crystal  case  functional  remark  electromechanical coupling kt² [%]
(In, Gd)-codoped w-AlN with In on 8.33% and Gd on 8.33% of cation sites  stress-free, one quasi-random Al40In4Gd4N48 cell  HSE  the same calculation in r2SCAN+rVV10 missed its lab check  6.8